Computed values

We ran r2SCAN+D3(BJ) on Zr2Se3Te (Cm) and found that its cell volume per atom is 27.1 A^3/atom.

We ran PBE on ScInN2 (P3m1) and found that its cell volume per atom is 15.3 A^3/atom.